Crystal, Symmetry, System, Method, Average nearest-neighbor distance [Å], Geometric slab thickness excluding atomic radii [Å], Shortest interatomic distance [Å]
CoAs2, P21/c, "(010) surface, 5.8 Å film", DFT-PBEsol, 2.266, 4.440, 2.240